{"formula": "RbNaAl2(CN2)4", "sg": "P21212", "xc": "DFT-r2SCAN", "net magnetic moment μ [Bohr magnetons per atom]": 0.00}
{"formula": "ordered BaLaHf0.5Ti1.5O5N", "sg": "P1, No. 1", "xc": "Meep, on r²SCAN with the gap of HSE06", "wire-grid polarizer extinction ratio at 193 nm [dB]": 36.8, "WGP transmittance at 193 nm [%]": 27}
{"formula": "GaIn3LiP3TeS", "sg": "Imm2, No. 44", "xc": "r²SCAN+rVV10", "net magnetic moment μ [Bohr magnetons per atom]": 0.00}
{"formula": "Pt3Zn2Ga", "sg": "Pmmm", "case": "(311) surface", "xc": "r²SCAN+rVV10", "surface energy γ [J/m2]": 1.55}